Calculated properties

RaCrS2 in P4/nmm, (001) surface, 9.1 Å film by HSE06 (remark: doubtful: it includes the strain energy of another functional's geometry) => surface energy γ 0.34 J/m²
orthorhombic Al1 Cr1 in #74, (110) surface, 3.7 Å thick by r2SCAN (remark: doubtful: it includes the strain energy of another functional's geometry) => surface energy γ 2.52 J/m²
Ta2WMo in P4/mmm, (110) surface, 9.1 Å film by LDA (remark: doubtful: it includes the strain energy of another functional's geometry) => surface energy γ 3.17 J/m²
Co2Ni3Al2 in C2/m, (100) surface, 3.7 Å film by AM05 (remark: doubtful: it includes the strain energy of another functional's geometry) => surface energy γ 2.80 J/m²
UBiTe in P4/nmm, (100) surface, 10.9 Å film by PBEsol => surface energy γ 0.80 J/m²
tetragonal C1 Hf2 N2 Nb1 in #107, (110) surface, 9.0 Å thick by r2SCAN => surface energy γ 1.63 J/m²
hexagonal Ge1 Pd1 Pt1 in #186, (10-10) surface, 3.5 Å thick by r2SCAN => surface energy γ 1.50 J/m²
Ag5Cu4 in P31m, (10-10) surface, 8.3 Å film by r2SCAN+D3(BJ) => surface energy γ 1.55 J/m²